We ran HSE on LiBe2InTe4 (space group Pmn21) and found that its calculated band gap is 1.98 eV.
When the (001) surface of CuCdSCl (space group Pmmn) is calculated with r²SCAN+rVV10 (remark: the crystal distorts in a learned potential), the depth of the valence band maximum below the vacuum level in semilocal DFT is 5.45 eV and the electron affinity at the semilocal level is 5.11 eV.
We ran r²SCAN+U on Ce7Y2Pt2Pa2O24 (space group Immm, No. 71) and found that its bulk modulus B is 184 GPa.
When LiWO3 (space group R3c, No. 161) is calculated with r²SCAN, the mean atomic volume is 10.4 Å^3/atom.
When CaBi2Se4 (space group R-3m) is calculated with HSE, the calculated band gap is 1.31 eV.
We ran r²SCAN on NaLi4Mg4Zn6Al5Te20 (space group I-4, No. 82) and found that its mean atomic volume is 30.6 Å^3/atom.
We ran r²SCAN on the (10-10) surface of Ti2Ta2AlC3 (space group P63mc) and found that its electron work function is 4.00 eV.
When KSi2As2 (space group Immm, No. 71) is calculated with HSE, the calculated smallest direct band-gap energy E_g,dir is 1.50 eV.
We ran GGA-PBEsol on BaLa3Cu20Au4 (space group Pm, No. 6) and found that its γ (most stable face and termination) is 1.00 J/m^2.
We ran r²SCAN on a neutral O vacancy defect (Vac(O)) in Pr4Ga2O9 (space group P21/c, No. 14) (O-rich) and found that its E_form is 4.15 eV.
When Er4Rh3Pt9 (space group Pm-3m) is calculated with r²SCAN, the mean atomic volume is 16.6 Å^3/atom.
When the MnSn3O8 (111) surface (space group P21/c, No. 14) is calculated with r²SCAN+rVV10, the E_vac − E_VBM is 7.37 eV.
We ran r²SCAN on Li6Cu7 (space group R-3m, No. 166) and found that its G-modulus is 28 GPa and its Young's modulus is 72 GPa.
When Ag2HgSiS4 (space group I-42m) is calculated with r²SCAN, the net spin moment is 0.00 μ_B/atom.
We ran r²SCAN on Ti6Fe5In2 (space group I4/mmm) (remark: the magnetic order is undecided) and found that its net spin moment is 0.30 μ_B/atom.
When BaCaSi (space group Pnma, No. 62) is calculated with r²SCAN, the ionisation energy of a hydrogen-like donor is 5.7 meV, the effective Bohr radius of a hydrogenic donor is 42.4 Å and the total (electronic + ionic) dielectric constant ε_0 for screening of a point charge is 29.7.
When ScZr5N8 (space group C2/m) is calculated with r²SCAN, the net spin moment is 0.00 μ_B/atom.
We ran r²SCAN on Hf2Ni2InSb (space group I-42d, No. 122) and found that its mean atomic volume is 18.7 Å^3/atom.
When GdHg15Be4AsSe19 (space group P1, No. 1) is calculated with r²SCAN+rVV10 (remark: the magnetic order is undecided), the net spin moment is 0.17 μ_B/atom.
We ran r²SCAN+rVV10 on an interstitial H atom (H(i)) in In2BiTe (space group R-3m, No. 166) and found that its H binding energy (one added atom) is -0.80 eV, its partial atomic volume of a single added H atom is 10.1 Å^3 and its Δμ_tot of the cell upon incorporation of a single H atom is 0.00 Bohr magnetons.
When La6AgSb5 (space group I4/mmm) is calculated with r²SCAN, the formation enthalpy is -1.24 eV atom⁻¹.
We ran r²SCAN on IrInSi3P4 (space group P1) and found that its r2SCAN high-frequency relative permittivity is 13.74.
We ran r²SCAN on the L21 Fe2TaAl (331) surface (non-spin-polarized) and found that its surface energy σ is 3.59 J/m^2.
We ran r²SCAN on the NaCu3Zr2O6 (0001) surface (space group P63/mcm, No. 193) and found that its surface energy σ is 1.07 J/m^2.